Simulation summary

Si-rich antiphase boundary on (0 0 1) with displacement vector 1/3[0 0 1] in C11b WSi2 by PBEsol with spin–orbit coupling + Landauer transport (remark: the same calculation in r2SCAN missed its lab check on pure metals' clean boundaries; sensitive to the cell, as the crystal has few channels; may not be converged) → areal resistance 2.46 fΩ m², ⟨R⟩, average electron reflection probability 26.5 %, Landauer–Büttiker conductance per unit area 0.1080 ×10¹⁵ S/m²